First-principles data

| formula | space group | system | method | result |
|---|---|---|---|---|
| W4AlC3 | P63/mmc | - | PET-OMAD-S (machine-learned potential) | G_VRH 99.64 GPa; E_VRH 262.9 GPa; elastic stiffness coefficient c11 356.4 GPa; elastic stiffness coefficient c12 151.8 GPa; elastic stiffness coefficient c13 205.0 GPa; elastic stiffness coefficient c33 351.9 GPa |
| CdFeO2 | P4/mmm | constrained to the MgCdO2 lattice | PBEsol | density of states within about 0.2 eV of the Fermi energy 0.867 states/eV per atom; mean Fermi speed 1.451 10⁵ m/s; spin polarisation in the vicinity of the Fermi level -98.24 %; G_VRH 40.10 GPa; E_VRH 111.2 GPa; elastic stiffness coefficient c11 207.7 GPa |
| SnHf3O8 | P3m1 | biaxially strained by +1.6% in the (0001) plane, cell otherwise fixed | LDA | conduction-band effective mass 1.23 mₑ |
| ordered W0.8Mo0.2 | R-3m | ε_biax = -1% in the (0001) plane | PET-OMAD-S (machine-learned potential) | strain-induced change in total energy 4.361 meV per atom; mean in-plane normal stress in the tension-positive convention -4.503 GPa |